DFT-PBEsol predicts that IrPdNi2Si2Ge2 (Pm, #6) has a lattice constant a of 5.327 Å, a lattice constant b of 3.457 Å, a lattice constant c of 5.989 Å, a density of 9.294 g/cm³, a mean distance to the nearest neighbour of 2.349 Å and a β of the conventional cell of 90.15 °.
PET-OMat-S (machine-learned potential) predicts that ScTiN2 (P-3m1, #164) has a bulk modulus of 227 GPa.
PBE+U gives Gd2Fe15Cu2 (R-3m, #166) a largest spin moment on one atom of 7.060 μB.
PBE+D3(BJ) predicts that Janus PtSSe (P3m1) (+0.8% biaxial strain in the (0001) plane) has a theoretical band gap of 0.00 eV.
rev-vdW-DF2 predicts that MnBi2Se2Te2 (R3m, #160) has a volume of 28.7 Å³/atom.
GFN1-xTB (tight binding) predicts that ZrTi3O8 (P1) (+1% biaxial strain in the (001) plane) (remark: doubtful: it relaxed to a cell whose proportions differ from the given one's by over 8%) has a hole mass (harmonic mean over directions) of 1.627 m_e, an energy relative to the unstrained cell of -2.941 meV/atom and a mean in-plane stress, positive in tension of -1.743 GPa.
DFT-r2SCAN gives HfGeSiO6 (P2, #3) (remark: doubtful) a hole mass (harmonic mean over directions) of 2.577 m_e.
DFT-r2SCAN predicts that InAl3O6 (Cm) has a mean electron effective mass of 0.36 m_e.
DFT (LDA) predicts that γ′-Fe3NiN (+0.75% [110] uniaxial strain) has a density of states at the Fermi level of 1.398 states/eV per atom, a spin polarisation near the Fermi level of -42.99 % and a largest spin moment on one atom of 1.797 μB.
HSE06@PBE predicts that ordered Si0.5Ge0.5 (P-6m2, #187) has a theoretical band gap of 1.02 eV. In the lab, Si0.5Ge0.5 (alloy, amorphous) shows an optical gap of 1.45 eV (film, hydrogenated a-Si,Ge:H, about 50 at.% Ge, glow discharge, Tauc plot).
DFT-PBEsol predicts that NiB (Cmcm, #63) (+0.75% [001] uniaxial strain) (remark: without LO-TO splitting) has a highest zone-center phonon frequency of 774 cm-1.
DFT-PBEsol gives GeSi3C3Sn (P3m1, #156) (-0.75% isotropic strain within the (10-10) plane) a volume of 13.8 Å³/atom.
DFT-PBEsol gives TaNbAsP (Imm2, #44) (-2.4% isotropic strain within the (010) plane) a density of states within about 0.2 eV of the Fermi level of 0.143 states/eV per atom, an energy relative to the unstrained cell of 17.52 meV/atom and a mean in-plane stress, positive in tension of -7.236 GPa.
DFT-r2SCAN gives rhombohedral Bi (R-3m) (-0.5% biaxial strain in the (0001) plane) a lattice constant a of 4.512 Å, a lattice constant c of 12.47 Å, a density of 9.473 g/cm³, a mean distance to the nearest neighbour of 3.067 Å, a shortest distance from Bi to its first shell of neighbours of 3.067 Å and a longest distance from Bi to its first shell of neighbours of 3.637 Å. In experiments on unstrained Bi (A7, R-3m), the density is 9.8 g/cm³ (293 K). In experiments on unstrained Bi (rhombohedral, R-3m), a = 4.53, c = 11.8 Å.
DFT (LDA) gives NbW2MoSi8 (P2/m, #10) a density of states within about 0.4 eV of the Fermi level of 0.213 states/eV per atom.
rigid-ion Morse (force field) predicts that cuprite (Cu2O) (+1.5% uniaxial deformation along [001], cell otherwise fixed) has a lowest optical phonon at the zone centre (negative if imaginary) of 25.31 cm⁻¹.
SevenNet-0+D3(BJ) (machine-learned potential) gives ZrGeO4 (Pmn21, #31) a lowest optical phonon at the zone centre (negative if imaginary) of 97.22 cm⁻¹.
DFT-PBEsol gives Hf5ZrN6 (P-6m2, #187) (at 8 GPa) a density of states within about 0.4 eV of the Fermi level of 0.238 states/eV per atom.
DFT-PBEsol gives Ba3P6N8O6 (P-3) (+4.5% shear strain between [1-100] and [11-20]) a theoretical smallest direct gap of 4.541 eV.
DFT-r2SCAN predicts that GaAl2Sb3 (Imm2, #44) has a hole mass (harmonic mean over directions) of 0.144 m_e.
DFT-r2SCAN gives Pb2HfZrO6 (I4mm, #107) (-1% isotropic strain within the (110) plane) a volume of 14.2 Å³/atom.
PET-OMat-S (machine-learned potential) gives Sr2VSnS6 (P-3m1) a volume of 24.2 Å³/atom.
TASK predicts that GeSc2SeTe3 (Imm2, #44) (+3% [010] uniaxial strain) has a theoretical band gap of 0.51 eV.
DFT (LDA) gives CaAl2Si2 (P4mm) (remark: doubtful: the k-mesh, or the interpolation on it, may be too coarse) a density of states within about 0.2 eV of the Fermi level of 0.148 states/eV per atom.